Simulation summary

Formula	System	Functional	Remark	Result
amorphous InZnO_x (In/Zn = 1/2)	O atom (neighbours Zn at 1.90 Å (which has 4 O), Zn at 2.07 Å (4 O), In at 2.24 Å (5 O), In at 2.26 Å (6 O)), non-defective cell, melt-quench realization 4, spectrum broadened by 1 eV, photon energies calibrated using the experimental ZnO peak	r2SCAN with a full core hole	such values missed their lab check; a learned potential made the glass	O K-edge absorption onset at a cross section of 0.25 Mb 531.63 eV; center of gravity of the O K-edge absorption from 528 to 548 eV 538.29 eV; O K-edge XAS peak position (1st of 3 peaks) 533.2 eV; O K-edge absorption peak energy (2nd of 3 peaks) 537.4 eV; energy of the 3rd of 3 peaks in the O K-edge XAS spectrum 545.3 eV
non-crystalline In–Ga–Zn oxide with [In]:[Ga]:[Zn] = 1:4:1	O atom (neighbours Ga at 1.86 Å (which has 4 O), Ga at 1.97 Å (5 O), In at 2.06 Å (5 O)), non-defective cell, melt-quench realization 3, spectrum broadened by 1 eV, photon energies calibrated using the experimental ZnO peak	r2SCAN with a full core hole	such values missed their lab check; a learned potential made the glass	O K-edge absorption onset at a cross section of 0.25 Mb 532.26 eV; center of gravity of the O K-edge absorption from 528 to 548 eV 538.81 eV; O K-edge XAS peak position (only peak) 536.1 eV
non-crystalline In–Ga–Zn oxide with [In]:[Ga]:[Zn] = 3:2:1	O atom (neighbours Ga at 1.88 Å (which has 6 O), In at 2.19 Å (6 O), In at 2.20 Å (6 O)), non-defective cell, melt-quench realization 5, spectrum broadened by 1 eV, photon energies calibrated using the experimental ZnO peak	LAK with a full core hole on r2SCAN geometries	such values missed their lab check; a learned potential made the glass	O K-edge absorption onset at a cross section of 0.25 Mb 531.69 eV; center of gravity of the O K-edge absorption from 528 to 548 eV 538.35 eV; O K-edge XAS peak position (1st of 2 peaks) 533.7 eV; O K-edge absorption peak energy (2nd of 2 peaks) 536.5 eV
non-crystalline In–Ga–Zn oxide with [In]:[Ga]:[Zn] = 10:1:1	O atom (neighbours Ga at 1.84 Å (which has 4 O), In at 2.02 Å (6 O), In at 2.10 Å (6 O); 2.98 Å from the defect) at an O vacancy (charge 0; the missing O was bonded to 2 Ga and 1 Zn; nearest metals Ga at 1.5 Å, Ga at 1.7 Å, Zn at 2.1 Å, Ga at 3.2 Å and In at 3.5 Å), spectral broadening 1 eV, measured ZnO peak used as the energy calibration standard	LAK with a full core hole on r2SCAN geometries	such values missed their lab check; a learned potential made the glass; it may ionize in a larger cell	O K-edge absorption onset at a cross section of 0.25 Mb 532.11 eV; center of gravity of the O K-edge absorption from 528 to 548 eV 538.83 eV; O K-edge XAS peak position (1st of 2 peaks) 533.6 eV; O K-edge absorption peak energy (2nd of 2 peaks) 538.1 eV
amorphous InGaZnO4 (cooled at 3 K/ps)	O atom (neighbours In at 2.06 Å (which has 5 O), Zn at 2.07 Å (5 O), In at 2.19 Å (6 O), In at 2.55 Å (6 O)), defect-free, quenched sample 6, 1 eV broadening, energy scale calibrated to ZnO's measured peak	r2SCAN with half a core hole	such values missed their lab check; a learned potential made the glass	O K-edge absorption onset at a cross section of 0.25 Mb 531.30 eV; center of gravity of the O K-edge absorption from 528 to 548 eV 538.32 eV; O K-edge XAS peak position (1st of 4 peaks) 534.1 eV; O K-edge absorption peak energy (2nd of 4 peaks) 536.6 eV; energy of the 3rd of 4 peaks in the O K-edge XAS spectrum 542.6 eV; position of the 4th of 4 absorption peaks at the O K edge 544.2 eV
amorphous InGaO_x (In/Ga = 1/5)	O atom (neighbours Ga at 1.81 Å (which has 4 O), Ga at 1.82 Å (4 O), In at 2.13 Å (6 O)), non-defective cell, melt-quench realization 4, spectrum broadened by 1 eV, photon energies calibrated using the experimental ZnO peak	r2SCAN with a full core hole	such values missed their lab check; a learned potential made the glass	O K-edge absorption onset at a cross section of 0.25 Mb 532.87 eV; center of gravity of the O K-edge absorption from 528 to 548 eV 538.91 eV; O K-edge XAS peak position (1st of 3 peaks) 534.9 eV; O K-edge absorption peak energy (2nd of 3 peaks) 538.8 eV; energy of the 3rd of 3 peaks in the O K-edge XAS spectrum 545.6 eV
non-crystalline In–Ga–Zn oxide with [In]:[Ga]:[Zn] = 2:1:3	O atom (of a hydroxyl; neighbours Ga at 1.98 Å (which has 4 O), Zn at 2.25 Å (5 O), In at 2.29 Å (6 O); H at 0.975 Å; 0.97 Å from the defect) at interstitial H (charge +1; as a hydroxyl; nearest metals Ga at 2.4 Å, Zn at 2.6 Å, Zn at 2.7 Å, In at 2.7 Å and Ga at 3.0 Å), spectral broadening 1 eV, measured ZnO peak used as the energy calibration standard	LAK with a full core hole on r2SCAN geometries	such values missed their lab check; a learned potential made the glass	O K-edge absorption onset at a cross section of 0.25 Mb 533.76 eV; center of gravity of the O K-edge absorption from 528 to 548 eV 539.11 eV; O K-edge XAS peak position (1st of 2 peaks) 535.9 eV; O K-edge absorption peak energy (2nd of 2 peaks) 538.8 eV
amorphous InGaO_x (In/Ga = 3/1)	O atom (neighbours In at 2.06 Å (which has 5 O), In at 2.09 Å (4 O), In at 2.14 Å (6 O); 3.53 Å from the defect) at an O vacancy (charge +2; the missing O was bonded to 3 In; nearest metals In at 2.5 Å, In at 2.6 Å, In at 2.9 Å, Ga at 3.1 Å and In at 3.2 Å), spectral broadening 1 eV, measured ZnO peak used as the energy calibration standard	r2SCAN with half a core hole	such values missed their lab check; a learned potential made the glass; includes a lasting rearrangement of the glass	O K-edge absorption onset at a cross section of 0.25 Mb 530.84 eV; center of gravity of the O K-edge absorption from 528 to 548 eV 538.32 eV; O K-edge XAS peak position (1st of 6 peaks) 533.1 eV; O K-edge absorption peak energy (2nd of 6 peaks) 535.9 eV; energy of the 3rd of 6 peaks in the O K-edge XAS spectrum 538.5 eV; position of the 4th of 6 absorption peaks at the O K edge 541.0 eV
amorphous In-Ga oxide (In:Ga = 1:1)	O atom (of a hydroxyl; neighbours In at 2.18 Å (which has 5 O), In at 2.18 Å (6 O), In at 2.39 Å (6 O); H at 0.976 Å; 0.98 Å from the defect) at interstitial H (charge +1; as a hydroxyl; nearest metals In at 2.5 Å, In at 2.6 Å, In at 2.7 Å, Ga at 2.8 Å and Ga at 2.8 Å), 1 eV broadening, energy scale calibrated to ZnO's measured peak	r2SCAN with a full core hole	such values missed their lab check; a learned potential made the glass; includes a lasting rearrangement of the glass	O K-edge absorption onset at a cross section of 0.25 Mb 533.61 eV; center of gravity of the O K-edge absorption from 528 to 548 eV 539.24 eV; O K-edge XAS peak position (1st of 2 peaks) 535.8 eV; O K-edge absorption peak energy (2nd of 2 peaks) 539.5 eV
amorphous GaZnO_x (Ga/Zn = 1/1)	O atom (neighbours Ga at 1.79 Å (which has 4 O), Ga at 1.81 Å (5 O), Zn at 2.03 Å (4 O)), non-defective cell, melt-quench realization 3, spectrum broadened by 1 eV, photon energies calibrated using the experimental ZnO peak	r2SCAN with half a core hole	such values missed their lab check; a learned potential made the glass	O K-edge absorption onset at a cross section of 0.25 Mb 532.56 eV; center of gravity of the O K-edge absorption from 528 to 548 eV 539.66 eV; O K-edge XAS peak position (1st of 2 peaks) 537.7 eV; O K-edge absorption peak energy (2nd of 2 peaks) 542.2 eV
amorphous In-Ga-Zn oxide (In:Ga:Zn = 3:1:2)	O atom (neighbours Zn at 1.89 Å (which has 4 O), Zn at 1.97 Å (4 O), In at 2.35 Å (6 O), In at 2.40 Å (6 O)), defect-free, quenched sample 7, 1 eV broadening, energy scale calibrated to ZnO's measured peak	r2SCAN with a full core hole	such values missed their lab check; a learned potential made the glass	O K-edge absorption onset at a cross section of 0.25 Mb 531.25 eV; center of gravity of the O K-edge absorption from 528 to 548 eV 538.29 eV; O K-edge XAS peak position (1st of 2 peaks) 533.5 eV; O K-edge absorption peak energy (2nd of 2 peaks) 537.4 eV
amorphous GaZnO_x (Ga/Zn = 1/5)	O atom (neighbours Zn at 1.88 Å (which has 4 O), Zn at 1.97 Å (4 O), Zn at 2.01 Å (4 O), Zn at 2.06 Å (4 O)), non-defective cell, melt-quench realization 1, spectrum broadened by 1 eV, photon energies calibrated using the experimental ZnO peak	LAK with a full core hole on r2SCAN geometries	such values missed their lab check; a learned potential made the glass	O K-edge absorption onset at a cross section of 0.25 Mb 531.74 eV; center of gravity of the O K-edge absorption from 528 to 548 eV 538.56 eV; O K-edge XAS peak position (1st of 3 peaks) 536.9 eV; O K-edge absorption peak energy (2nd of 3 peaks) 542.8 eV; energy of the 3rd of 3 peaks in the O K-edge XAS spectrum 545.3 eV
amorphous GaZnO_x (Ga/Zn = 1/2)	O atom (neighbours Zn at 1.93 Å (which has 4 O), Zn at 2.02 Å (4 O), Zn at 2.04 Å (4 O), Ga at 2.11 Å (5 O)), defect-free quenched model 7 in its rearranged, lower-energy state, convolved with a 1 eV broadening function, energy axis calibrated on the observed ZnO peak	LAK with a full core hole on r2SCAN geometries	such values missed their lab check; a learned potential made the glass	O K-edge absorption onset at a cross section of 0.25 Mb 531.52 eV; center of gravity of the O K-edge absorption from 528 to 548 eV 538.66 eV; O K-edge XAS peak position (1st of 4 peaks) 533.2 eV; O K-edge absorption peak energy (2nd of 4 peaks) 536.7 eV; energy of the 3rd of 4 peaks in the O K-edge XAS spectrum 539.6 eV; position of the 4th of 4 absorption peaks at the O K edge 542.1 eV
non-crystalline In–Ga–Zn oxide with [In]:[Ga]:[Zn] = 1:3:2	O atom (neighbours Ga at 1.86 Å (which has 4 O), Zn at 1.94 Å (4 O), In at 2.14 Å (5 O)), non-defective cell, melt-quench realization 5, spectrum broadened by 1 eV, photon energies calibrated using the experimental ZnO peak	r2SCAN with half a core hole	such values missed their lab check; a learned potential made the glass	O K-edge absorption onset at a cross section of 0.25 Mb 531.93 eV; center of gravity of the O K-edge absorption from 528 to 548 eV 538.73 eV; O K-edge XAS peak position (1st of 3 peaks) 535.3 eV; O K-edge absorption peak energy (2nd of 3 peaks) 537.8 eV; energy of the 3rd of 3 peaks in the O K-edge XAS spectrum 543.6 eV
amorphous InZnO_x (In/Zn = 2/1)	O atom (neighbours In at 2.10 Å (which has 5 O), In at 2.12 Å (4 O), Zn at 2.18 Å (4 O), In at 2.27 Å (5 O); 2.89 Å from the defect) at an O vacancy (charge 0; the missing O was bonded to 3 In and 1 Zn; nearest metals In at 1.2 Å, In at 2.2 Å, In at 2.4 Å, Zn at 2.6 Å and In at 3.6 Å), spectral broadening 1 eV, measured ZnO peak used as the energy calibration standard	r2SCAN with a full core hole	such values missed their lab check; a learned potential made the glass; it may ionize in a larger cell	O K-edge absorption onset at a cross section of 0.25 Mb 531.36 eV; center of gravity of the O K-edge absorption from 528 to 548 eV 537.95 eV; O K-edge XAS peak position (1st of 3 peaks) 533.2 eV; O K-edge absorption peak energy (2nd of 3 peaks) 538.2 eV; energy of the 3rd of 3 peaks in the O K-edge XAS spectrum 546.2 eV
amorphous InZnO_x (In/Zn = 1/1)	O atom (of a hydroxyl; neighbours Zn at 2.07 Å (which has 4 O), Zn at 2.07 Å (4 O), Zn at 2.07 Å (4 O); H at 0.987 Å; 0.99 Å from the defect) at interstitial H (charge +1; as a hydroxyl; nearest metals Zn at 2.3 Å, Zn at 2.3 Å, Zn at 2.6 Å, Zn at 2.9 Å and In at 3.0 Å), spectral broadening 1 eV, measured ZnO peak used as the energy calibration standard	LAK with a full core hole on r2SCAN geometries	such values missed their lab check; a learned potential made the glass	O K-edge absorption onset at a cross section of 0.25 Mb 533.73 eV; center of gravity of the O K-edge absorption from 528 to 548 eV 539.35 eV; O K-edge XAS peak position (1st of 2 peaks) 538.0 eV; O K-edge absorption peak energy (2nd of 2 peaks) 544.2 eV
a-In₂O₃	O atom (of a hydroxyl; neighbours In at 2.23 Å (which has 5 O), In at 2.31 Å (5 O), In at 2.38 Å (5 O); H at 0.980 Å; 0.98 Å from the defect) at interstitial H (charge +1; as a hydroxyl; nearest metals In at 2.6 Å, In at 2.7 Å, In at 2.8 Å, In at 2.9 Å and In at 2.9 Å), spectral broadening 1 eV, measured ZnO peak used as the energy calibration standard	r2SCAN with a full core hole	such values missed their lab check; a learned potential made the glass	O K-edge absorption onset at a cross section of 0.25 Mb 533.18 eV; center of gravity of the O K-edge absorption from 528 to 548 eV 539.18 eV; O K-edge XAS peak position (1st of 2 peaks) 536.7 eV; O K-edge absorption peak energy (2nd of 2 peaks) 538.9 eV
non-crystalline In–Ga–Zn oxide with [In]:[Ga]:[Zn] = 2:1:2	O atom (neighbours Ga at 1.86 Å (which has 5 O), In at 2.13 Å (5 O), In at 2.17 Å (6 O)), non-defective cell, melt-quench realization 5, spectrum broadened by 1 eV, photon energies calibrated using the experimental ZnO peak	LAK with a full core hole on r2SCAN geometries	such values missed their lab check; a learned potential made the glass	O K-edge absorption onset at a cross section of 0.25 Mb 531.38 eV; center of gravity of the O K-edge absorption from 528 to 548 eV 538.39 eV; O K-edge XAS peak position (1st of 2 peaks) 532.9 eV; O K-edge absorption peak energy (2nd of 2 peaks) 538.3 eV
non-crystalline In–Ga–Zn oxide with [In]:[Ga]:[Zn] = 1:1:2	O atom (neighbours Ga at 1.83 Å (which has 4 O), Zn at 2.07 Å (4 O), In at 2.16 Å (6 O), In at 2.29 Å (6 O)), non-defective cell, melt-quench realization 8, spectrum broadened by 1 eV, photon energies calibrated using the experimental ZnO peak	LAK with a full core hole on r2SCAN geometries	such values missed their lab check; a learned potential made the glass	O K-edge absorption onset at a cross section of 0.25 Mb 532.61 eV; center of gravity of the O K-edge absorption from 528 to 548 eV 538.50 eV; O K-edge XAS peak position (1st of 4 peaks) 534.4 eV; O K-edge absorption peak energy (2nd of 4 peaks) 537.7 eV; energy of the 3rd of 4 peaks in the O K-edge XAS spectrum 541.1 eV; position of the 4th of 4 absorption peaks at the O K edge 545.2 eV
amorphous GaZnO_x (Ga/Zn = 2/1)	O atom (neighbours Zn at 1.95 Å (which has 4 O), Ga at 2.02 Å (4 O), Zn at 2.05 Å (4 O), Zn at 2.12 Å (4 O); 3.97 Å from the defect) at an O vacancy (charge +2; the missing O was bonded to 3 Ga; nearest metals Ga at 2.5 Å, Ga at 3.3 Å, Zn at 3.3 Å, Zn at 3.4 Å and Ga at 3.5 Å), spectral broadening 1 eV, measured ZnO peak used as the energy calibration standard	r2SCAN with half a core hole	such values missed their lab check; a learned potential made the glass; includes a lasting rearrangement of the glass	O K-edge absorption onset at a cross section of 0.25 Mb 532.37 eV; center of gravity of the O K-edge absorption from 528 to 548 eV 538.71 eV; O K-edge XAS peak position (1st of 2 peaks) 534.7 eV; O K-edge absorption peak energy (2nd of 2 peaks) 539.7 eV
non-crystalline In–Ga–Zn oxide with [In]:[Ga]:[Zn] = 5:1:3	O atom (of those within 4 Å) whose 1s level changes most at an O vacancy (charge +2)	r2SCAN with half a core hole	such values missed their lab check; a learned potential made the glass; some sites aren't minima in HSE06; some sites include a lasting rearrangement of the glass	mean O K-edge absorption onset over 27 sites (cross-section threshold 0.25 Mb, 1 eV broadening, calibrated to the measured ZnO peak) 531.39 eV; 27-site minimum of the O K-shell photoabsorption threshold Eth (0.25 Mb crossing, 1 eV smearing, calibrated to the experimental ZnO peak position) 530.64 eV; highest O K-edge XAS onset energy among 27 sites (at a cross section of 0.25 Mb, broadened by 1 eV, aligned to the experimental ZnO peak) 532.20 eV; 1σ dispersion in the onset position of the oxygen K absorption edge over 27 sites 0.42 eV; mean O K-edge leading-edge position at 0.25 Mb for the 6 sites with 2 In and 2 Zn in the first coordination shell (1 eV broadening, calibrated to the experimental ZnO peak position) 531.10 eV; mean O K-edge leading-edge position at 0.25 Mb for the 5 sites with 3 In and 1 Zn in the first coordination shell (1 eV broadening, calibrated to the experimental ZnO peak position) 531.36 eV
amorphous In-Ga-Zn oxide (In:Ga:Zn = 2:1:1)	O atom (neighbours Ga at 1.82 Å (which has 4 O), In at 2.10 Å (5 O), In at 2.17 Å (6 O)), defect-free, quenched sample 5, 1 eV broadening, energy scale calibrated to ZnO's measured peak	r2SCAN with half a core hole	such values missed their lab check; a learned potential made the glass	O K-edge absorption onset at a cross section of 0.25 Mb 532.06 eV; center of gravity of the O K-edge absorption from 528 to 548 eV 538.50 eV; O K-edge XAS peak position (1st of 2 peaks) 534.4 eV; O K-edge absorption peak energy (2nd of 2 peaks) 539.4 eV
non-crystalline In–Ga–Zn oxide with [In]:[Ga]:[Zn] = 2:3:1	O atom (neighbours Ga at 2.01 Å (which has 5 O), In at 2.04 Å (5 O), Ga at 2.08 Å (5 O), Ga at 2.18 Å (5 O)), non-defective cell, melt-quench realization 1, spectrum broadened by 1 eV, photon energies calibrated using the experimental ZnO peak	r2SCAN with a full core hole	such values missed their lab check; a learned potential made the glass	O K-edge absorption onset at a cross section of 0.25 Mb 532.04 eV; center of gravity of the O K-edge absorption from 528 to 548 eV 538.69 eV; O K-edge XAS peak position (1st of 3 peaks) 534.2 eV; O K-edge absorption peak energy (2nd of 3 peaks) 536.9 eV; energy of the 3rd of 3 peaks in the O K-edge XAS spectrum 542.8 eV
amorphous GaZnO_x (Ga/Zn = 5/1)	O atom (neighbours Ga at 1.84 Å (which has 4 O), Ga at 1.98 Å (5 O), Ga at 2.00 Å (5 O)), non-defective cell, melt-quench realization 5, spectrum broadened by 1 eV, photon energies calibrated using the experimental ZnO peak	r2SCAN with a full core hole	such values missed their lab check; a learned potential made the glass	O K-edge absorption onset at a cross section of 0.25 Mb 532.49 eV; center of gravity of the O K-edge absorption from 528 to 548 eV 538.71 eV; O K-edge XAS peak position (1st of 2 peaks) 534.1 eV; O K-edge absorption peak energy (2nd of 2 peaks) 542.1 eV
amorphous InGaO_x (In/Ga = 2/1)	O atom (neighbours Ga at 2.03 Å (which has 6 O), In at 2.06 Å (6 O), In at 2.14 Å (6 O), In at 2.65 Å (6 O)), non-defective cell, melt-quench realization 3, spectrum broadened by 1 eV, photon energies calibrated using the experimental ZnO peak	LAK with a full core hole on r2SCAN geometries	such values missed their lab check; a learned potential made the glass	O K-edge absorption onset at a cross section of 0.25 Mb 531.46 eV; center of gravity of the O K-edge absorption from 528 to 548 eV 538.27 eV; O K-edge XAS peak position (1st of 3 peaks) 533.2 eV; O K-edge absorption peak energy (2nd of 3 peaks) 535.4 eV; energy of the 3rd of 3 peaks in the O K-edge XAS spectrum 537.5 eV
amorphous InZnO_x (In/Zn = 1/5)	O atom (neighbours Zn at 1.94 Å (which has 4 O), Zn at 1.94 Å (4 O), In at 2.06 Å (5 O)), non-defective cell, melt-quench realization 6, spectrum broadened by 1 eV, photon energies calibrated using the experimental ZnO peak	r2SCAN with half a core hole	such values missed their lab check; a learned potential made the glass	O K-edge absorption onset at a cross section of 0.25 Mb 531.48 eV; center of gravity of the O K-edge absorption from 528 to 548 eV 538.39 eV; O K-edge XAS peak position (only peak) 536.3 eV
non-crystalline In–Ga–Zn oxide with [In]:[Ga]:[Zn] = 4:2:3	O atom (neighbours Zn at 1.91 Å (which has 4 O), Zn at 1.94 Å (4 O), In at 2.01 Å (5 O); 3.25 Å from the defect) at an O vacancy (charge +2; the missing O was bonded to 1 In, 1 Ga and 1 Zn; nearest metals Zn at 2.2 Å, In at 2.2 Å, Ga at 2.3 Å, Zn at 3.3 Å and In at 3.4 Å), spectral broadening 1 eV, measured ZnO peak used as the energy calibration standard	LAK with a full core hole on r2SCAN geometries	such values missed their lab check; a learned potential made the glass	O K-edge absorption onset at a cross section of 0.25 Mb 530.91 eV; center of gravity of the O K-edge absorption from 528 to 548 eV 538.26 eV; O K-edge XAS peak position (1st of 3 peaks) 534.0 eV; O K-edge absorption peak energy (2nd of 3 peaks) 537.0 eV; energy of the 3rd of 3 peaks in the O K-edge XAS spectrum 539.7 eV
amorphous Ga2O3	O atom (neighbours Ga at 1.77 Å (which has 4 O), Ga at 1.78 Å (4 O); 1.89 Å from the defect) at an O vacancy (charge +2; the missing O was bonded to 3 Ga; nearest metals Ga at 2.4 Å, Ga at 2.7 Å, Ga at 2.8 Å, Ga at 3.0 Å and Ga at 3.0 Å), 1 eV broadening, energy scale calibrated to ZnO's measured peak	LAK with a full core hole on r2SCAN geometries	such values missed their lab check; a learned potential made the glass	O K-edge absorption onset at a cross section of 0.25 Mb 531.31 eV; center of gravity of the O K-edge absorption from 528 to 548 eV 538.65 eV; O K-edge XAS peak position (1st of 4 peaks) 535.7 eV; O K-edge absorption peak energy (2nd of 4 peaks) 538.0 eV; energy of the 3rd of 4 peaks in the O K-edge XAS spectrum 541.2 eV; position of the 4th of 4 absorption peaks at the O K edge 545.5 eV
amorphous In-Ga oxide (In:Ga = 1:2)	O atom (of a hydroxyl; neighbours Ga at 1.91 Å (which has 5 O), Ga at 2.07 Å (5 O), In at 2.31 Å (6 O); H at 1.003 Å; 1.0 Å from the defect) at interstitial H (charge +1; as a hydroxyl; nearest metals Ga at 2.3 Å, Ga at 2.5 Å, Ga at 2.6 Å, In at 2.8 Å and In at 2.9 Å), 1 eV broadening, energy scale calibrated to ZnO's measured peak	r2SCAN with a full core hole	such values missed their lab check; a learned potential made the glass	O K-edge absorption onset at a cross section of 0.25 Mb 534.57 eV; center of gravity of the O K-edge absorption from 528 to 548 eV 539.77 eV; O K-edge XAS peak position (1st of 2 peaks) 538.2 eV; O K-edge absorption peak energy (2nd of 2 peaks) 540.0 eV
amorphous InZnO_x (In/Zn = 5/1)	O atom (neighbours In at 2.17 Å (which has 5 O), In at 2.19 Å (6 O), In at 2.26 Å (5 O), In at 2.28 Å (5 O)), non-defective cell, melt-quench realization 1, spectrum broadened by 1 eV, photon energies calibrated using the experimental ZnO peak	r2SCAN with half a core hole	such values missed their lab check; a learned potential made the glass	O K-edge absorption onset at a cross section of 0.25 Mb 531.15 eV; center of gravity of the O K-edge absorption from 528 to 548 eV 538.22 eV; O K-edge XAS peak position (1st of 3 peaks) 533.0 eV; O K-edge absorption peak energy (2nd of 3 peaks) 536.7 eV; energy of the 3rd of 3 peaks in the O K-edge XAS spectrum 539.7 eV